formula, system, method, remark, "ωE (stiffest axis, all other atoms clamped) [cm^-1]", "ν̃_E (intermediate-stiffness axis, all other atoms fixed) [cm^-1]", Einstein-oscillator wavenumber ν̃_E for one atom vibrating along its axis of smallest force constant in an otherwise rigid lattice [cm^-1]
Si, "N–N complex (N_Si–N_Si), charge 0, D3d symmetry, atom: one of the defect's two N, with 3 Si as neighbours", r2SCAN meta-GGA, -, 615, 614, 347
low quartz (SiO2), "vacancy–H complex (V_Si–H_i), charge -1, C1 symmetry, atom: the defect's H, with 1 O as neighbours", r2SCAN meta-GGA, may depend on the cell's size and k-points, 1979, 1101, 1055